DFT results

| crystal | space group | functional | remark | orientationally averaged effective hole mass (harmonic average) [m₀] |
|---|---|---|---|---|
| Hf2MoWO10 | Pm | SCAN | doubtful | 2.800 |
| La2FeCoO6 | R-3 | r²SCAN | doubtful | 3.426 |
| Cd5S3Te2 | Imm2 | MS-B86bl | - | 0.437 |
| monoclinic In2AlGaMg2O8 | Cm | LAK | - | 1.473 |